| formula | case | theory | result |
|---|---|---|---|
| β-Ga2O3 | H_{O}, Wyckoff position 4i, 3-fold coordinated by Ga, average bond length 1.87 Å | HSE06 | dNN(H–Ga) at q = +1 1.73 Å; hydrogen displacement from the lattice site in the +1 charge state 0.30 Å |
| GaAs | H_{As} | DD-RSH-CAM | dNN(H–Ga) at q = +2 1.64 Å; hydrogen displacement from the lattice site in the +2 charge state 0.69 Å; dNN(H–Ga) at q = 0 1.59 Å; hydrogen displacement from the lattice site in the 0 charge state 0.92 Å; dNN(H–Ga) at q = -2 1.62 Å; hydrogen displacement from the lattice site in the -2 charge state 1.10 Å |